crystal  space group  system  functional  result
KCuAs  P63/mmc  -  DFT (PBEsol)  density 4.035 g/cm³; mean distance to the nearest neighbour 2.714 Å; lattice constant a 4.030 Å; lattice constant c 10.39 Å; mean distance from the Cu site to its 3 nearest neighbours 2.327 Å
HfTa3C4  Pm-3m  pressure: 5 GPa  DFT (r2SCAN)  lowest optical phonon at the zone centre (negative if imaginary) 153.3 cm⁻¹
AgNiAl2  R3m  -  PET-OMat-S (machine-learned potential)  volume 15 Å³ per atom
HfVSe2Te2  -  two-dimensional crystal, uniaxial Δa/a0 = +2%, with a the shortest lattice vector  DFT (PBE)  transverse strain in the plane -0.558 %